Calculated properties

When an O atom (bonded to 3 In and 1 Zn; 3.20 Å from the defect) at an O vacancy holding one H (charge -1; as H on metal; the missing O was bonded to 1 In, 1 Ga and 1 Zn; nearest metals Zn at 1.6 Å, In at 2.0 Å, Ga at 2.5 Å, Zn at 3.1 Å and Zn at 3.5 Å) in melt-quenched amorphous InGaZnO4 (quench rate 270 K/ps) is calculated with r²SCAN (remark: such values missed their lab check; a learned potential made the glass; it may ionize in a larger cell; metals trap two of the electrons, and in HSE06 such forms are almost never as stable as charge +1; includes a lasting rearrangement of the glass), the ¹⁷O QCC (C_Q) is -1.47 MHz and the quadrupolar asymmetry is 0.59.